First-principles data

compound; symmetry; theory; result
FeCo2Pd; P3m1, #156; HSEsol; "density of states N(E) averaged over approximately EF ± 0.2 eV 0.446 states/eV per atom; electron spin polarization in an energy window around EF -51.01 %; maximum spin magnetic moment on a single atom 3.223 μ_B"
Cd4ZnSe5; R-3m; BEEF-vdW; density of states N(E) averaged over approximately EF ± 0.2 eV 0.314 states/eV per atom